Computed values

* antiferroelectric Pb2MgWO6: r2SCAN meta-GGA self-trapped electron level depth 1.25 eV, EST (electron) 0.44 eV, E_CBM − E_level for an electron self-trapped on tungsten 1.25 eV
* scheelite-type ErVO4: r2SCAN meta-GGA self-trapped electron level depth 1.39 eV, EST (electron) 0.56 eV, E_CBM − E_level for an electron self-trapped on vanadium 1.39 eV